Calculated properties

Within PBEsol, ORhSc3 (space group Cmcm, no. 63) is found to have a V/N of 15.6 Å^3/atom.

GaZn (space group Cmcm, no. 63) was studied in r2SCAN, where its V/N equals 16.0 Å^3/atom.

Within r2SCAN, the (001) face of CdCu2GeTe4 (space group I-42m, no. 121) (remark: on (001), O next to Cu, H to Te) is found to have a ΔE‡_diss(H2O*, r²SCAN) of 1.69 eV, a dissociative adsorption barrier of gas-phase H2O (r2SCAN) of 1.32 eV, a r2SCAN energy of H2O fragments coadsorbed on neighboring sites of 1.29 eV and a r2SCAN transition-state energy for H2O dissociation of 1.32 eV.

Within r2SCAN, Ni_i in B2Pt13 (space group P-1, no. 2) (remark: for that concentration alone, with the framework broken) is found to have a Ni binding energy (one added atom) of -2.01 eV.